First-principles data

With rev-vdW-DF2, we obtain for the reaction Hf(N(CH3)2)4(NH3)* → Hf(N(CH3)2)3(NH3)* + N(CH3)2* on Hf/N-terminated HfN(100) a stretched Hf-N bond length in the TS geometry (bond breaking) of 3.75 angstrom, a TS imaginary mode frequency with a frozen slab (absolute value) of 152 cm^-1, a net QTAIM charge on the adsorbate in the transition state of -0.81 e and a ZPE(TS) − ZPE(reactant state) of -0.10 eV.